Computed values

compound	space group	theory	V/N [Å³/atom]
tetragonal GaIn$_{2}$NAs$_{2}$	I$\bar{4}$m2, No. 119	PET-MAD-S 1.6+D3(BJ) (machine-learned potential)	21.5